Within PET-OMat-S (machine-learned potential), β-sodium aluminum dioxide is found to have an atomic volume of 13 Å³ per atom.